InGa2NSb2 in Cm, no. 8 by PBEsol -> Debye characteristic temperature from elastic data 252.0 K
NbAg2 in P6/mmm, no. 191, at 12 GPa by WC -> average DOS within approximately ±0.2 eV of the Fermi level 0.294 states/eV per atom, average Fermi velocity 5.428 10⁵ m/s
Ca3SeC3 in Cmmm, no. 65 by vdW-DF-C09 -> volume per atom 20.6 Å³/atom
Ag7TaO6 in R3, no. 146 by MACE-MPA-0+D3(BJ) (machine-learned potential) -> lowest Γ-point phonon frequency excluding acoustic modes (imaginary reported as negative) 27.78 cm⁻¹
ScZr2Al in I4/mmm, no. 139 by optB88-vdW -> formation enthalpy -0.29 eV atom⁻¹
TiWRu2 in Cmcm, no. 63 by PBEsol -> B0 274 GPa
CoNi3Cu8 in P-3m1 by PET-OMat-S (machine-learned potential) -> formation enthalpy 0.04 eV atom⁻¹
ZrTi2Ru3 in P4/mmm, no. 123 by PET-MAD-S 1.6 (machine-learned potential) -> G_VRH 75.91 GPa, aggregate Young's modulus Y (VRH) 193.9 GPa, elastic stiffness c11 316.2 GPa, elastic stiffness c12 53.61 GPa, elastic stiffness c13 67.70 GPa, elastic stiffness c33 296.6 GPa
CaPb4S5 in Immm, no. 71 by PBEsol -> B0 60 GPa
In4GaPAs4 in Imm2, no. 44, -2.4% uniaxial strain along [010] by HSE06 -> calculated min. direct gap 0.569 eV, energy relative to the unstrained structure 4.496 meV/atom, σ (uniaxial, tension positive) -2.260 GPa
PbNi2Sn2O7 in I4/mmm by optPBE-vdW (remark: not the ground state) -> total magnetic moment per atom 0.33 μ_B/atom
VWCuPt in Pmmm, no. 47 by PET-OMat-S (machine-learned potential) -> lowest Γ-point phonon frequency excluding acoustic modes (imaginary reported as negative) 110.7 cm⁻¹
Gd6TeO12 in R-3 by HSE06 -> volume per atom 14.2 Å³/atom
Cs2Al2P2S in C2/m by PET-OMat-S (machine-learned potential) (remark: without LO-TO splitting) -> highest Γ-point phonon frequency 423 cm⁻¹
Y2Pt2In in Immm, no. 71 by HISS -> volume per atom 21.9 Å³/atom
TaNbAsP in Imm2, no. 44 by r²SCAN -> average DOS within approximately ±0.4 eV of the Fermi level 0.192 states/eV per atom